Sc2Co3Ga [R-3m], at 5 GPa | optPBE-vdW (remark: without LO-TO splitting) | highest phonon wavenumber at q = 0 (without LO–TO splitting): 358 cm⁻¹